AlN in P63mc, ordered alloy with Sn on 1 of 8 Al sites, wurtzite structure, neutral Al7SnN8 cell of symmetry P3m1, in shear on (10-10) along [-12-10], other stresses relaxed; PBEsol; true shear stress (at 17.5% shear strain): 13.6 GPa; true shear stress (at 21% shear strain): 14.9 GPa; true shear stress (at 24.5% shear strain): 15.2 GPa; true shear stress (at 26.2% shear strain): 14.9 GPa; true shear stress (at 28% shear strain): -14.1 GPa
gold (Au) in Fm3̄m, in shear on (111) along [11-2], other stresses relaxed; r2SCAN (remark: so low a stress is rough, and there may be a later peak); true shear stress (at 1.4% shear strain): 0.17 GPa; true shear stress (at 3.5% shear strain): 0.37 GPa; true shear stress (at 7% shear strain): 0.52 GPa; true shear stress (at 8.8% shear strain): 0.54 GPa; true shear stress (at 10.5% shear strain): 0.52 GPa; true shear stress (at 14% shear strain): 0.46 GPa
NiAl in Pm-3m, in shear on (123) along [-1-11], other stresses relaxed; RPBE; true shear stress (at 21% shear strain): 5.33 GPa; true shear stress (at 24.5% shear strain): 5.94 GPa; true shear stress (at 28% shear strain): 6.43 GPa; true shear stress (at 31.5% shear strain): 6.97 GPa; true shear stress (at 35% shear strain): 7.23 GPa; true shear stress (at 38.5% shear strain): 7.42 GPa
SiC in F-43m, in shear on (111) along [1-10], other stresses relaxed; RPBE; true shear stress (at 1.4% shear strain): 2.10 GPa; true shear stress (at 3.5% shear strain): 5.23 GPa; true shear stress (at 7% shear strain): 10.2 GPa; true shear stress (at 10.5% shear strain): 14.9 GPa; true shear stress (at 14% shear strain): 19.0 GPa; true shear stress (at 17.5% shear strain): 22.5 GPa
silicon (Si) in Fd3̄m, under a constant hydrostatic pressure of 8 GPa, in shear on (111) along [11-2], other stresses relaxed, stress and strain counted from the hydrostatic state; RPBE; true shear stress (at 1.4% shear strain): 0.76 GPa; true shear stress (at 3.5% shear strain): 1.84 GPa; true shear stress (at 7% shear strain): 3.44 GPa; true shear stress (at 10.5% shear strain): 4.65 GPa; true shear stress (at 14% shear strain): 5.45 GPa; true shear stress (at 17.5% shear strain): 6.04 GPa
indium(III) phosphide (InP) in F4̄3m, in shear on (111) along [11-2], other stresses relaxed; PBEsol; true shear stress (at 1.4% shear strain): 0.35 GPa; true shear stress (at 3.5% shear strain): 0.83 GPa; true shear stress (at 7% shear strain): 1.56 GPa; true shear stress (at 10.5% shear strain): 2.19 GPa; true shear stress (at 14% shear strain): 2.71 GPa; true shear stress (at 17.5% shear strain): 3.13 GPa
zinc(II) oxide (ZnO) in P6₃mc, wurtzite structure, in shear on (0001) along [1-100], other stresses relaxed; r2SCAN; true shear stress (at 21% shear strain): 6.75 GPa; true shear stress (at 24.5% shear strain): 7.44 GPa; true shear stress (at 28% shear strain): 7.92 GPa; true shear stress (at 31.5% shear strain): 8.28 GPa; true shear stress (at 35% shear strain): 8.15 GPa; true shear stress (at 38.5% shear strain): 7.37 GPa
gallium(III) arsenide (GaAs) in F4̄3m, in shear on (110) along [1-10], other stresses relaxed; r2SCAN; true shear stress (at 21% shear strain): 5.93 GPa; true shear stress (at 24.5% shear strain): 6.54 GPa; true shear stress (at 28% shear strain): 6.95 GPa; true shear stress (at 31.5% shear strain): 7.22 GPa; true shear stress (at 35% shear strain): 7.30 GPa; true shear stress (at 38.5% shear strain): 7.44 GPa
tungsten (W) in Im3̄m, in shear on (110) along [001], other stresses relaxed; r2SCAN; true shear stress (at 21% shear strain): 25.4 GPa; true shear stress (at 24.5% shear strain): 27.9 GPa; true shear stress (at 28% shear strain): 29.5 GPa; true shear stress (at 31.5% shear strain): 30.3 GPa; true shear stress (at 35% shear strain): 30.0 GPa; true shear stress (at 38.5% shear strain): 28.2 GPa
germanium (Ge) in Fd3̄m, ordered alloy with Mg on 1 of 16 Ge sites, neutral Ge15Mg cell of symmetry F-43m, in shear on (111) along [11-2], other stresses relaxed; PBEsol; true shear stress (at 1.4% shear strain): 0.31 GPa; true shear stress (at 3.5% shear strain): 0.76 GPa; true shear stress (at 7% shear strain): 1.49 GPa; true shear stress (at 10.5% shear strain): 2.18 GPa; true shear stress (at 14% shear strain): 2.74 GPa; true shear stress (at 17.5% shear strain): 3.14 GPa
GaN in P63mc, ordered alloy with Al on 1 of 6 Ga sites, wurtzite structure, neutral Ga5AlN6 cell of symmetry P31m, in shear on (10-10) along [-12-10], other stresses relaxed; r2SCAN; true shear stress (at 21% shear strain): 19.3 GPa; true shear stress (at 24.5% shear strain): 20.6 GPa; true shear stress (at 28% shear strain): 20.9 GPa; true shear stress (at 31.5% shear strain): 20.0 GPa
molybdenum (Mo) in Im3̄m, in shear on (110) along [1-10], other stresses relaxed; r2SCAN; true shear stress (at 17.5% shear strain): 18.8 GPa; true shear stress (at 18.4% shear strain): 18.1 GPa; true shear stress (at 19.2% shear strain): 17.4 GPa; true shear stress (at 21% shear strain): 15.6 GPa
TiN in Fm-3m, in shear on (001) along [100], other stresses relaxed; RPBE; true shear stress (at 21% shear strain): 30.5 GPa; true shear stress (at 24.5% shear strain): 33.3 GPa; true shear stress (at 28% shear strain): 34.0 GPa; true shear stress (at 29.8% shear strain): 33.6 GPa; true shear stress (at 31.5% shear strain): 32.3 GPa
NiSi in Pnma, MnP-type structure, axes b < a < c, in shear on (010) along [100], other stresses relaxed; r2SCAN (remark: not well converged with the k-mesh, so an early peak may not be real); true shear stress (at 16.4% shear strain): 16.3 GPa; true shear stress (at 17.5% shear strain): 16.2 GPa; true shear stress (at 18.4% shear strain): 15.9 GPa; true shear stress (at 19.2% shear strain): 3.18 GPa; true shear stress (at 21% shear strain): 2.38 GPa
copper (Cu) in Fm3̄m, in shear on (111) along [-1-12], other stresses relaxed; RPBE; true shear stress (at 1.4% shear strain): 0.46 GPa; true shear stress (at 3.5% shear strain): 1.23 GPa; true shear stress (at 7% shear strain): 2.69 GPa; true shear stress (at 10.5% shear strain): 4.25 GPa
silicon dioxide (SiO₂) in P3₁21, α-quartz structure, in shear on (01-11) along [2-1-10], other stresses relaxed; RPBE (remark: the indices depend on the axes' setting, which may be turned 180° about c from the usual one); true shear stress (at 1.4% shear strain): 0.51 GPa; true shear stress (at 3.5% shear strain): 1.27 GPa; true shear stress (at 7% shear strain): 2.72 GPa; true shear stress (at 10.5% shear strain): 4.36 GPa; true shear stress (at 14% shear strain): 6.23 GPa; true shear stress (at 17.5% shear strain): 8.25 GPa
tungsten disilicide (WSi₂) in I4/mmm, C11b structure, in shear on (110) along [1-11], other stresses relaxed; PBEsol; true shear stress (at 1.4% shear strain): 2.75 GPa; true shear stress (at 3.5% shear strain): 6.79 GPa; true shear stress (at 7% shear strain): 13.1 GPa; true shear stress (at 10.5% shear strain): 18.4 GPa; true shear stress (at 14% shear strain): 22.8 GPa; true shear stress (at 17.5% shear strain): 26.1 GPa
ZrB2 in P6/mmm, AlB2-type structure, in shear on (10-10) along [-12-10], other stresses relaxed; RPBE; true shear stress (at 18.4% shear strain): 35.1 GPa; true shear stress (at 19.1% shear strain): 35.2 GPa; true shear stress (at 19.7% shear strain): 35.2 GPa; true shear stress (at 20.4% shear strain): 34.5 GPa; true shear stress (at 21% shear strain): 33.7 GPa
iridium (Ir) in Fm3̄m, under a constant hydrostatic tension of 2 GPa, in shear on (111) along [11-2], other stresses relaxed, stress and strain counted from the hydrostatic state; RPBE; true shear stress (at 1.4% shear strain): 2.56 GPa; true shear stress (at 3.5% shear strain): 6.26 GPa; true shear stress (at 7% shear strain): 11.6 GPa; true shear stress (at 10.5% shear strain): 15.6 GPa
carbon (C) in Fd3̄m, under a constant hydrostatic pressure of 4 GPa, in shear on (111) along [11-2], other stresses relaxed, stress and strain counted from the hydrostatic state; RPBE; true shear stress (at 21% shear strain): 78.0 GPa; true shear stress (at 24.5% shear strain): 84.2 GPa; true shear stress (at 28% shear strain): 88.5 GPa; true shear stress (at 31.5% shear strain): 90.7 GPa; true shear stress (at 33.2% shear strain): 89.5 GPa
ruthenium metal (Ru) in P6₃/mmc, under a constant hydrostatic pressure of 4 GPa, in shear on (0001) along [1-100], other stresses relaxed, stress and strain counted from the hydrostatic state; RPBE; true shear stress (at 1.4% shear strain): 2.60 GPa; true shear stress (at 3.5% shear strain): 6.41 GPa; true shear stress (at 7% shear strain): 12.1 GPa; true shear stress (at 10.5% shear strain): 15.7 GPa; true shear stress (at 12.2% shear strain): 16.6 GPa; true shear stress (at 14% shear strain): 16.2 GPa
ruthenium aluminide (RuAl) in Pm3̄m, in shear on (123) along [-1-11], other stresses relaxed; r2SCAN (remark: past the first instability in r2SCAN); true shear stress (at 21% shear strain): 17.2 GPa; true shear stress (at 24.5% shear strain): 18.2 GPa; true shear stress (at 26.2% shear strain): 17.5 GPa; true shear stress (at 28% shear strain): 16.3 GPa